Computed values

Q: What does rVV10 give for AsBrCr2 [P3m1, No. 156] (at a pressure of 4 GPa)?
A: The density of states at the Fermi level is 0.616 states/eV per atom, the mean Fermi velocity is 2.662 10⁵ m/s, the spin polarisation near the Fermi level is 16.81 % and the largest spin moment on one atom is 2.162 μB.

Q: What does WC give for cadmium(II) telluride [Fm-3m, No. 225] (in the SnTe lattice)?
A: The density of states at the Fermi level is 0.584 states/eV per atom and the mean Fermi velocity is 4.581 10⁵ m/s.

Q: What does DFT-PBE give for TiSiTe2 [Pmm2] (at 3 GPa)?
A: The density of states at the Fermi level is 0.516 states/eV per atom.

Q: What does DFT-PBEsol give for Co2Ta [Fd-3m, No. 227] (remark: doubtful)?
A: The density of states at the Fermi level is 1.401 states/eV per atom.

Q: What does LAK give for HfSeTe [P3m1] (at 2 GPa)?
A: The density of states at the Fermi level is 0.167 states/eV per atom and the mean Fermi velocity is 3.850 10⁵ m/s.

Task: estimate the PBE+SOC result for Pt [Fm-3m].
Answer: density of states at the Fermi level 1.599 states/eV per atom and mean Fermi velocity 3.926 10⁵ m/s

Q: What does DFT-PBEsol give for Gd2Au2GaP [P-6m2] (at 6 GPa)?
A: The density of states at the Fermi level is 0.581 states/eV per atom, the spin polarisation near the Fermi level is 18.50 % and the largest spin moment on one atom is 6.967 μB.

Task: estimate the WC result for RuWO5 [Amm2] (-0.75% biaxial strain in the (100) plane).
Answer: density of states at the Fermi level 0.250 states/eV per atom

Task: estimate the DFT-PBEsol result for TiVSi2 [Cmmm].
Answer: density of states at the Fermi level 0.654 states/eV per atom

Task: estimate the DFT (LDA) result for CNbSiSn [P3m1, No. 156].
Answer: density of states at the Fermi level 0.977 states/eV per atom

Task: estimate the DFT-r2SCAN result for SnGe [P63mc].
Answer: density of states at the Fermi level 0.008 states/eV per atom

Q: What does rVV10 give for S2Te2VW [P3m1, No. 156]?
A: The density of states at the Fermi level is 0.305 states/eV per atom, the spin polarisation near the Fermi level is -54.26 % and the largest spin moment on one atom is 0.647 μB.

Q: What does DFT-PBE give for CoFe [Imma, No. 74] (relaxed from C2/m)?
A: The density of states at the Fermi level is 0.659 states/eV per atom, the mean Fermi velocity is 3.824 10⁵ m/s, the spin polarisation near the Fermi level is -57.77 %, the largest spin moment on one atom is 2.701 μB and the energy relative to the Imma structure is -0.07 meV/atom.
As measured, CoFe (ordered CsCl type, Pm-3m) has an ordered moment of 3.05 μB (for Fe, approximate).

Task: estimate the WC result for NiPtSi2 [Pmc2_1, No. 26] (uniaxial strain ∥ [010]: +1%).
Answer: density of states at the Fermi level 0.265 states/eV per atom

Q: What does LAK give for AgFeInPd [F-43m, No. 216] (at a pressure of 8 GPa)?
A: The density of states at the Fermi level is 0.430 states/eV per atom, the mean Fermi velocity is 5.781 10⁵ m/s, the spin polarisation near the Fermi level is -40.29 % and the largest spin moment on one atom is 3.267 μB.

Q: What does DFT-PBEsol give for O6TiV3 [R3, No. 146] (+1% biaxial strain parallel to (0001), zero out-of-plane strain)?
A: The density of states at the Fermi level is 0.629 states/eV per atom, the spin polarisation near the Fermi level is 34.07 %, the largest spin moment on one atom is 1.269 μB, the energy relative to the unstrained cell is 2.961 meV/atom and the mean in-plane stress, positive in tension is 4.626 GPa.

Q: What does DFT-r2SCAN give for CGeSi [P3m1, No. 156]?
A: The density of states at the Fermi level is 0.182 states/eV per atom.

Q: What does DFT-PBE give for hexagonal tungsten monocarbide [P-6m2, No. 187]?
A: The density of states at the Fermi level is 0.147 states/eV per atom.

Task: estimate the r2SCAN+rVV10 result for MoRuSi [P-62m, No. 189].
Answer: density of states at the Fermi level 1.233 states/eV per atom

Q: What does DFT-PBEsol give for dititanium trioxide [R-3c, No. 167] (at a pressure of 15 GPa)?
A: The density of states at the Fermi level is 0.394 states/eV per atom.

Task: estimate the DFT-PBE result for PdPtGeSi [Pm] (at 2.5 GPa).
Answer: density of states at the Fermi level 0.252 states/eV per atom

Q: What does DFT-r2SCAN give for HfCoPtSi2 [I-4m2]?
A: The density of states at the Fermi level is 0.506 states/eV per atom.

Task: estimate the DFT-PBEsol result for Al4CoNi3 [R3, No. 146].
Answer: density of states at the Fermi level 0.686 states/eV per atom

Task: estimate the DFT-r2SCAN result for ScZr3 [Pm-3m, No. 221] (remark: doubtful).
Answer: density of states at the Fermi level 1.582 states/eV per atom

Task: estimate the DFT-PBEsol result for LiVSe2 [R-3m] (at 2 GPa).
Answer: density of states at the Fermi level 1.410 states/eV per atom, mean Fermi velocity 0.876 10⁵ m/s, spin polarisation near the Fermi level 99.95 % and largest spin moment on one atom 1.826 μB

Task: estimate the DFT-PBEsol result for CaSi2Zr [Amm2, No. 38] (+2% biaxial strain parallel to (001), zero out-of-plane strain).
Answer: density of states at the Fermi level 0.498 states/eV per atom, mean Fermi velocity 4.001 10⁵ m/s, energy relative to the unstrained cell 12.06 meV/atom and mean in-plane stress, positive in tension 4.697 GPa

Task: estimate the DFT-PBE result for CoCu2Ti [P4mm, No. 99] (biaxially strained by +1% in the (001) plane).
Answer: density of states at the Fermi level 0.504 states/eV per atom, mean Fermi velocity 3.285 10⁵ m/s and energy relative to the unstrained cell 1.516 meV/atom

Task: estimate the DFT (LDA) result for Br2Cs2F4Zr [P4/mmm, No. 123] (uniaxial strain ∥ [001]: -1%).
Answer: density of states at the Fermi level 0.420 states/eV per atom

Task: estimate the DFT-PBEsol result for Cs2F6LiTi [Fm-3m, No. 225] (at a pressure of 3 GPa).
Answer: density of states at the Fermi level 1.357 states/eV per atom, spin polarisation near the Fermi level 100 % and largest spin moment on one atom 0.886 μB

Task: estimate the DFT-PBE result for Ca2TiRuO6 [I4/m] (on the lattice of Sr2TiRuO6).
Answer: density of states at the Fermi level 0.271 states/eV per atom, spin polarisation near the Fermi level -100 % and largest spin moment on one atom 1.079 μB

Q: What does PBE+D3(BJ) give for In2AlTe2S2 [P3m1] (at 1.5 GPa)?
A: The density of states at the Fermi level is 0.437 states/eV per atom.

Task: estimate the WC result for AlB2-type BaGa2 [P6/mmm].
Answer: density of states at the Fermi level 0.773 states/eV per atom and mean Fermi velocity 2.713 10⁵ m/s